Calculated properties

PBE+D3(BJ) gives WSeTe in P-6m2, hexagonal (+1.5% biaxial strain in the (0001) plane) a lowest optical phonon at the zone centre (negative if imaginary) of 26.87 cm⁻¹. MACE-MPA-0 (machine-learned potential) predicts that BiCaLi in F-43m, cubic has a lowest optical phonon at the zone centre (negative if imaginary) of 156.8 cm⁻¹.